Crystal  Case  Method  Remark  Thermochemical threshold at 0 K [eV]
the gas-phase dissociative ionization e⁻ + Ni(EtCp)F → NiF + EtCp⁺ + 2 e⁻  -  ωB97M-V//ωB97X-D3(BJ)  not checked against measurements; a ground state's spin is unsure  11.43
gas-phase dissociative ionization e⁻ + NHSiMe3 → SiMe3 + NH⁺ + 2 e⁻  parent molecule: trimethylsilylaminyl radical  B2GP-PLYP-D3(BJ)//ωB97X-D3(BJ)  not checked against measurements; a ground state's spin is unsure  17.38